compound  space group  case  theory  remark  result
3C-CSi  F-43m, no. 216  Pt_C  G₀W₀@r²SCAN + r²SCAN relaxation energies  spin-orbit coupling matters here, and is left out; less sure for a partly filled d or f shell; a charge may not be stable; not converged with the cell's size; not checked against measurements  transition level above valence band (+2/+1) 1.89 eV; transition level above valence band (+1/0) 2.16 eV
beta-N4Si3  -  (Si_N–O_N) defect complex, ground-state structure at each charge state q  HSE06  not checked against measurements  transition level above valence band (0/-1) 3.97 eV; pressure coefficient of the transition level's height above the valence band (0/-1) 37 meV/GPa; pressure coefficient of the transition level's depth below the conduction band (0/-1) -24 meV/GPa
zinc blende AsGa  -  Pt_Ga, total spin moment of 1 μB in the 0 charge state and 0 μB in the -1 charge state  HISS  the spin is unsure; this method missed its lab check  transition level above valence band (0/-1) 0.81 eV; transition level below conduction band (0/-1) 0.91 eV
Cu substituting for Zr in free-standing monolayer 1T-ZrS2  -  -  HSE06  such values missed their lab check  transition level above valence band (-1/-2) 1.42 eV; transition level below conduction band (-1/-2) 0.63 eV; transition level relative to the vacuum level (-1/-2) -5.69 eV
an adatom of Ti on free-standing monolayer 1T-PtSe2  -  -  dielectric-dependent range-separated hybrid r²SCAN  the same atoms are lower as another defect; such values missed their lab check  transition level above valence band (+1/0) 0.52 eV; transition level below conduction band (+1/0) 1.96 eV; transition level relative to the vacuum level (+1/0) -5.93 eV; transition level above valence band (0/-1) 2.04 eV; transition level below conduction band (0/-1) 0.43 eV; transition level relative to the vacuum level (0/-1) -4.40 eV
Ge4SSe3  P-1, no. 2  La_Ge, ordered alloy, Wyckoff 2i, site coordination 1 S + 2 Se, d_avg = 2.53 Å  HSE06 + a hydrogenic model with r²SCAN's band mass  less sure for a partly filled d or f shell; this method missed its lab check  transition level above valence band (+1/0) 1.45 eV; transition level below conduction band (+1/0) 0.01 eV
nitrogen substituting for oxygen in amorphous Ga2O3  -  site: O, original bonds: O–Ga 1.85 Å, O–Ga 1.85 Å, O–Ga 1.96 Å  HSE06  a learned potential made the glass; not checked against measurements, and a related check on crystals missed; one site in one model  transition level above valence band (+1/-1) 2.30 eV
HfO4Zr  Pc, no. 7  (H_i–Ti_Hf) defect complex, ordered alloy, lowest-energy configuration for each charge state  DD-r²SCAN  not checked against measurements  transition level above valence band (+1/0) 3.66 eV; pressure coefficient of the transition level's height above the valence band (+1/0) 21 meV/GPa; pressure coefficient of the transition level's depth below the conduction band (+1/0) -7 meV/GPa
m-HfO2  -  N_O, at the O site with 3 Hf neighbors (average distance 2.08 Å), spin moment 0 μB in the +1 charge state and 1 μB in the 0 charge state  HISS  one charge is never the lowest (negative U); this method missed its lab check  transition level above valence band (+1/0) 2.19 eV; transition level below conduction band (+1/0) 4.39 eV
rutile TiO2  P42/mnm  Al on Ti's site  DD-RSH-CAM  this method missed its lab check  transition level above valence band (0/-1) 0.97 eV; transition level below conduction band (0/-1) 3.11 eV
interstitial O in a non-crystalline In-Ga-Zn mixed oxide (In:Ga:Zn = 1:4:1 by moles of metal)  -  at a site where it rests at charge 0 as a peroxide ion, with O bonded to Ga at 2.03 Å, Ga at 2.10 Å, and O bonded to Zn at 2.03 Å, In at 2.17 Å, In at 2.25 Å  HSE06  a learned potential made the glass; not checked against measurements, and a related check on crystals missed; one site in one model  transition level above valence band (0/-2) 1.51 eV
ferroelectric orthorhombic O2Zr  -  Na_Zr  r²SCAN with HSE06 band edges  the host's gap may be too narrow; the carriers probably lie mostly on the host's atoms  transition level above valence band (0/-1) 1.06 eV; transition level below conduction band (0/-1) 4.44 eV; transition level above valence band (-1/-3) 1.40 eV; transition level below conduction band (-1/-3) 4.10 eV
quartz (O2Si)  P3_221, no. 154  Si_i, ground-state structure at each charge state q  HSE06  a doubtful state; not checked against measurements  transition level above valence band (+4/+2) 2.14 eV
Pb2ZrTiO6  R3m  Cu on Pb's site, on the 3a site with 9 O neighbours at a mean 2.77 Å  G₀W₀@r²SCAN + r²SCAN relaxation energies  less sure for a partly filled d or f shell; the host's gap is unsure; not converged with the cell's size; not checked against measurements  transition level above valence band (+1/0) 1.06 eV
Te adatom defect in free-standing monolayer GaTe  -  -  r²SCAN+rVV10  such values missed their lab check  transition level above valence band (-1/-2) 2.46 eV; transition level below conduction band (-1/-2) -0.61 eV; transition level relative to the vacuum level (-1/-2) -3.08 eV
sinoite (N2OSi2)  -  S_O  r²SCAN with HSE06 band edges  the host's gap may be too narrow; the carriers probably lie mostly on the host's atoms  transition level above valence band (0/-2) 5.98 eV; transition level below conduction band (0/-2) 0.64 eV
InSb-I  -  Ta_In  DD-RSH-CAM  an unsure finite-size correction; spin-orbit coupling matters here, and is left out; less sure for a partly filled d or f shell; this method missed its lab check  transition level above valence band (+1/0) 0.12 eV; transition level below conduction band (+1/0) 0.32 eV
w-AlN  -  O_i, ground-state structure at each charge state q  r2SCAN  the same atoms are lower as another defect; not checked against measurements  transition level above valence band (+1/0) 0.54 eV; pressure coefficient of the transition level's height above the valence band (+1/0) -9 meV/GPa; pressure coefficient of the transition level's depth below the conduction band (+1/0) 51 meV/GPa
rutile F2Mg  -  O_F  r²SCAN with HSE06 band edges  the host's gap may be too narrow; this method missed its lab check  transition level above valence band (0/-1) 5.17 eV; transition level below conduction band (0/-1) 4.30 eV
Cl on S's site beside a vacancy of S in the same plane in free-standing monolayer 2H-MoS2  -  -  HSE06  such values missed their lab check  transition level above valence band (+1/0) 0.79 eV; transition level below conduction band (+1/0) 1.43 eV; transition level relative to the vacuum level (+1/0) -5.58 eV; transition level above valence band (0/-1) 1.92 eV; transition level below conduction band (0/-1) 0.30 eV; transition level relative to the vacuum level (0/-1) -4.46 eV
C_Se defect in a free-standing InSe monolayer  -  -  r²SCAN+rVV10  such values missed their lab check  transition level above valence band (+1/0) 0.01 eV; transition level below conduction band (+1/0) 2.06 eV; transition level relative to the vacuum level (+1/0) -6.26 eV; transition level above valence band (0/-1) 1.36 eV; transition level below conduction band (0/-1) 0.71 eV; transition level relative to the vacuum level (0/-1) -4.91 eV
c-AsB  -  W_i  G₀W₀@r²SCAN + r²SCAN relaxation energies  a lower state may be missing; spin-orbit coupling matters here, and is left out; less sure for a partly filled d or f shell; a charge may not be stable; not converged with the cell's size; not checked against measurements  transition level above valence band (+2/+1) 0.16 eV
InGaZnO4  P2/m  W on In's site next to a vacancy of Ga, with its cations ordered, in its lowest form at each charge  HSE06  not checked against measurements  transition level above valence band (+2/+1) 0.70 eV; pressure coefficient of the transition level's height above the valence band (+2/+1) -17 meV/GPa; pressure coefficient of the transition level's depth below the conduction band (+2/+1) 40 meV/GPa
h-BN  -  Ag_i  DD-RSH-CAM  a lower state may be missing; less sure for a partly filled d or f shell; a charge may not be stable; this method missed its lab check  transition level above valence band (+1/0) 5.15 eV; transition level below conduction band (+1/0) 1.58 eV; transition level above valence band (0/-1) 5.31 eV; transition level below conduction band (0/-1) 1.42 eV
zinc blende GeSi  F-43m, no. 216  B_i, ordered alloy, total magnetic moment 0 μB for q = +1 and 1 μB for q = 0, metastable configuration for q = +1  r2SCAN  one charge is never the lowest (negative U); this method missed its lab check  transition level above valence band (+1/0) 0.39 eV; transition level below conduction band (+1/0) 0.38 eV
As substituting for S in free-standing monolayer 1T-HfS2  -  -  HSE06  such values missed their lab check  transition level above valence band (0/-1) 0.92 eV; transition level below conduction band (0/-1) 1.26 eV; transition level relative to the vacuum level (0/-1) -6.14 eV
2H-Se2W  -  As_i  DD-RSH-CAM  a lower state may be missing; may be too deep; this method missed its lab check  transition level above valence band (0/-1) 0.52 eV; transition level below conduction band (0/-1) 0.99 eV
vacancy of S beside a vacancy of S across the layer in free-standing monolayer 2H-WS2  -  -  r²SCAN+rVV10  such values missed their lab check  transition level above valence band (0/-1) 1.72 eV; transition level below conduction band (0/-1) 0.26 eV; transition level relative to the vacuum level (0/-1) -4.24 eV
zinc blende InP  -  Al_i  r²SCAN+rVV10 with HSE06 band edges  a lower state may be missing; an unsure finite-size correction  transition level above valence band (+3/+2) 0.73 eV; transition level below conduction band (+3/+2) 0.68 eV
zinc blende AsIn  -  Rh_In  DD-RSH-CAM  spin-orbit coupling matters here, and is left out; less sure for a partly filled d or f shell; a lower state may be missing; this method missed its lab check  transition level above valence band (+1/0) 0.33 eV; transition level below conduction band (+1/0) 0.21 eV
Al7InN8  Cm, no. 8  C_Al, ordered compound, not a random alloy, Wyckoff site 4b, 4 × N at d_avg = 1.89 Å  G₀W₀@r²SCAN + r²SCAN relaxation energies  the host's gap may be too narrow; not converged with the cell's size; not checked against measurements  transition level above valence band (+1/0) 3.63 eV; transition level above valence band (0/-1) 4.10 eV
wurtzite CdS  P6_3mc, no. 186  C_i  G₀W₀@r²SCAN + r²SCAN+rVV10 relaxation energies  a lower state may be missing; a charge may not be stable; an unsure finite-size correction; not converged with the cell's size; not checked against measurements  transition level above valence band (+4/+3) 0.46 eV